According to r²SCAN, an In atom (bonded to 6 O; 3.35 Å from the defect) at interstitial H (charge -1; as H on metal; nearest metals In at 1.9 Å, In at 2.0 Å, In at 2.3 Å, Ga at 3.2 Å and In at 3.3 Å) in amorphous In-Ga oxide (In:Ga = 2:1) (remark: not checked against measurements; a learned potential made the glass; usually not the lowest form at this charge; without the cell's charged background, about 0.2 eV higher per unit of positive charge; with the core hole its sign may differ) has an initial-state In 1s core-level shift (CLS) from the mean In binding energy in the defect-free film of 0.16 eV and a change in the atom's initial-state In 1s binding energy on introducing the defect of 0.11 eV.